Simulation summary

monoclinic ZrMnO4 (space group P2_1/c), under an applied pressure of 6 GPa by PBEsol => hole eff. mass (directional harmonic avg.) 2.381 m₀, maximum local spin moment 2.587 μB
monoclinic NaCrHfTe4 (space group Cm) by HSE06 => hole eff. mass (directional harmonic avg.) 0.382 m₀, maximum local spin moment 3.432 μB